First-principles data

Within HSE06-D3(BJ)//r2SCAN+rVV10 with a CCSD(T) cluster correction, the reaction H(g) + F* → HF(g) (abstraction by a radical) at a surface Si atom on F-terminated Si(111) (A = 1.15 nm² per surface cell) (remark: r2SCAN+rVV10 missed its lab check on barriers) is found to have an activation barrier relative to the adsorbed state of 1.26 eV, a transition-state energy relative to the separated reactants of 1.25 eV, a reverse activation energy from the adsorbed products of 1.76 eV and an Ea,overall incl. desorption (largest energy increase from any state to a later one) of 1.26 eV.